Compound & System & Theory & Remark & Energy of reaction for ligand uptake [eV] \\
\hline
amorphous HfO$_{2}$ with 6.7 F/nm² & reaction HfH* + F* + SiH4(g) → HfH2* + SiH3F(g) at a top Hf atom (originally bonded to 5 F and 1 O), 1.19 nm² surface cell & HSE06-D3(BJ)//r2SCAN+rVV10 & not checked against measurements; one patch of a glass that a learned potential made; the surface is metastable, as it has a lower form & 0.84 \\
NiF$_{2}$(110) facet & reaction Ni* + F* + CH4(g) → Ni(CH3)* + HF(g) at a top Ni atom (originally bonded to 5 F), 1.20 nm² surface cell & HSE06-D3(BJ)//r2SCAN+rVV10 & not checked against measurements & 2.31 \\
clean In$_{2}$O$_{3}$(111) surface of the bixbyite phase & reaction InCl3(THF)* + THF(g) → InCl3(THF)2* at a top In atom (originally bonded to 5 O), 1.78 nm² surface cell & RPBE//r2SCAN+rVV10 & not checked against measurements; a state may be metastable & 0.76 \\
(110) face of rutile TiO$_{2}$ without adsorbates & reaction Ti(CF3COO)* + CF3COOH(g) → Ti(CF3COO)2* + H* (on O) at a top Ti atom (originally bonded to 5 O), 1.15 nm² surface cell & rev-vdW-DF2//r2SCAN+rVV10 & not checked against measurements; a state may be metastable; sensitive to the slab's thickness & -0.80 \\
(10$\bar{1}$0) surface of fluorinated wurtzite-type ZnO, 11.9 F atoms/nm² & reaction Zn* + F* + Zn(C2H5)2(g) → Zn(C2H5)* + ZnF(C2H5)(g) at a top Zn atom (originally bonded to 4 F and 1 O), 1.34 nm² surface cell & ωB97M-V//r2SCAN+rVV10 & not checked against measurements; the surface is metastable, as it has a lower form & 0.36 \\
amorphous form of HfF$_{4}$ & reaction Hf(CH3)3* + F* + CH4(g) → Hf(CH3)4* + HF(g) at a top Hf atom (originally bonded to 6 F), 1.39 nm² surface cell & HSE06-D3(BJ)//r2SCAN+rVV10 & not checked against measurements; one site of one small amorphous model & 2.99 \\
SrF2(111) & reaction Sr(Me2amd)* + F* + H(Me2amd)(g) → Sr(Me2amd)2* + HF(g) (Me2amd = N,N'-dimethylacetamidinate) at a top Sr atom (originally bonded to 7 F), 1.29 nm² cell & r2SCAN+rVV10 & not checked against measurements & 1.28 \\
InF$_{3}$(01$\bar{1}$2) facet & reaction In* + F* + Hhfac(g) → In(hfac)* + HF(g) at a top In atom (originally bonded to 6 F), 1.17 nm² surface cell & r2SCAN+rVV10 & not checked against measurements & -0.40 \\
amorphous Al$_{2}$O$_{3}$ with 7.2 F/nm² & reaction Al* + F* + HBr(g) → AlBr* + HF(g) at a top Al atom (originally bonded to 2 O and 2 F), 1.11 nm² surface cell & ωB97M-V//r2SCAN+rVV10 & not checked against measurements; one patch of a glass that a learned potential made; the surface is metastable, as it has a lower form & 0.21 \\
amorphous form of AlOF & reaction Al* + F* + HCl(g) → AlCl* + HF(g) at a top Al atom (originally bonded to 4 F and 2 O), after surface restructuring, in a cell of 1.39 nm² & HSE06-D3(BJ)//r2SCAN+rVV10 & not checked against measurements; one site of one small amorphous model & 0.11 \\
β-Ga$_{2}$O$_{3}$ (010), clean surface & reaction GaCl3(PMe3)* + PMe3(g) → GaCl3(PMe3)2* at a top Ga atom (originally bonded to 3 O), 1.37 nm² surface cell & HSE06-D3(BJ)//r2SCAN+rVV10 & not checked against measurements; a state may be metastable; the surface is metastable, as it has a lower form & -0.81 \\
α-AlF$_{3}$, (11$\bar{2}$0) surface & reaction AlH* + F* + SiH4(g) → AlH2* + SiH3F(g) at a top Al atom (originally bonded to 5 F), 1.39 nm² surface cell & HSE06-D3(BJ)//r2SCAN+rVV10 & not checked against measurements & 1.11 \\